Simulation summary

When Mg3Zn2CdO6 (space group P31m) is calculated with DFT (PBEsol), the elastic constant C33 is 166.5 GPa, the elastic constant C44 is 37.54 GPa, the Poisson's ratio (Hill average) is 0.365, the longitudinal speed of sound in a polycrystal is 6.208 km/s, the transverse speed of sound in a polycrystal is 2.860 km/s and the elastic Debye temperature is 413.2 K.
We ran DFT (PBEsol) on Tl₂InGaSe₄ (thallium indium gallium selenide) (space group #121) and found that its elastic constant C33 is 84.15 GPa, its elastic constant C44 is 13.61 GPa, its Poisson's ratio (Hill average) is 0.295, its longitudinal speed of sound in a polycrystal is 2.686 km/s, its transverse speed of sound in a polycrystal is 1.448 km/s and its elastic Debye temperature is 162.2 K.
When InGa₃Te₂Se₂ (space group #156) is calculated with PBE+D3(BJ), the elastic constant C33 is 33.12 GPa, the elastic constant C44 is 11.11 GPa and the Poisson's ratio (Hill average) is 0.244.
We ran DFT (PBEsol) on TaP (space group P-6m2) and found that its elastic constant C33 is 447.9 GPa, its elastic constant C44 is 215.5 GPa, its Poisson's ratio (Hill average) is 0.243, its longitudinal speed of sound in a polycrystal is 5.899 km/s, its transverse speed of sound in a polycrystal is 3.436 km/s and its elastic Debye temperature is 455.1 K.